When Pb₂CdSn₂Te₅ (P4mm, no. 99) is calculated with r2SCAN, the volume is 31.7 Å³/atom.
We ran PBEsol on Cs₂InSbBr₆ (Fm3̄m, no. 225) and found that its volume is 38.1 Å³/atom.
When PtNi₃GeSi₃ (Pm, no. 6) (+2% biaxial strain in the (010) plane) is calculated with PET-OMat-S (machine-learned potential), the volume is 13.5 Å³/atom.
When ScInSi₂O₇ (C2, no. 5) (+2% uniaxial strain along [010]) is calculated with LDA, the volume is 11.5 Å³/atom.